formula, space group, system, theory, result
InGaSeTe, #156, under biaxial strain of -0.5% in the (0001) plane, r²SCAN+D3(BJ), energy difference ΔE with respect to the unstrained lattice 0.410 meV per atom; mean biaxial stress (tension positive) -0.441 GPa
CaRuIrSi2, #119, -, r2SCAN, density ρ 7.711 g/cm³; ⟨d_NN⟩ 2.538 Å; lattice parameter along the a axis 4.144 Å; c-axis lattice parameter 9.770 Å; average Ir-site bond length (4 nearest neighbors) 2.372 Å